Task: estimate the r²SCAN result for a neutral missing platinum atom in cubic CaPt4Ag (F-43m) (24-atom simulation cell).
Answer: density of states within about 0.4 eV of the Fermi energy 0.522 states/eV per atom

Task: estimate the HISS result for a nitrogen atom occupying a carbon lattice site (site 1 of 2) in trigonal dimolybdenum carbide (P-31m) (sublattice concentration 1/9).
Answer: density of states within about 0.4 eV of the Fermi energy 0.485 states/eV per atom